Li7O2Cl3 [No. 139] (P = 1.5 GPa) was studied in r2SCAN meta-GGA, where its (V − V_0)/V_0 equals -2.848 %.
Cd2AsI [No. 122] (P = 2 GPa) was studied in HSE06 hybrid DFT, where its (V − V_0)/V_0 equals -5.610 %.
Within r2SCAN meta-GGA, NiAs-type IrSn (P = 3 GPa) is found to have a (V − V_0)/V_0 of -1.685 %.
Zn2SnSiAs4 [No. 121] (P = 1.5 GPa) was studied in HSE06 hybrid DFT, where its (V − V_0)/V_0 equals -2.063 %.